Computed values

## UIr2Si2 in I4/mmm
DFT (PBEsol) results
magnetic moment: 0.0 μB per atom

## SnCu₃O₄ in Pc
r2SCAN meta-GGA results
magnetic moment: 0.1 μB per atom